Computed values

Within r²SCAN, SnY₃Se₂ (space group P3̄m1) is found to have a width of the hyperbolic range of photon energy of 0.00 eV, a chroma C* of 4, a lightness L* of 65.7, a redness a* of 4, a yellowness b* of -1 and a least plasma energy over polarisations of 2.70 eV.